Calculated properties

| compound | case | theory | remark | W Bader charge (ground state) [e] | final-state partial charge on W from Bader analysis, including the charge of the core hole [e] | range of initial-state W 4f7/2 core-level shifts among like atoms (max − min) [eV] |
|---|---|---|---|---|---|---|
| bare W(110) | surface W atom (bonded to 10 W, and to O of the adsorbate; level with the adsorbate-free surface's top heavy atom; one of 5 alike) beside reacted O3 (split into 3 × O (on W)), coverage 0.88 per nm² | r2SCAN on r2SCAN+rVV10 geometries | other products may be lower | 0.36 | -0.18 | 0.26 |